DFT results

formula  system  method  remark  formation energy (charge -1) [eV]
V_Si near the Al₂O₃/Si(001) interface  0.2 Å into the Si from interface 1, the upper (001) face of Si against Al2O3, at a site bonded to 2 O + 2 Si, Fermi level at the VBM of Si, against Si  r2SCAN  one site in one model; includes a wider rearrangement of the stack; not converged with the cell's size; not checked against measurements  2.36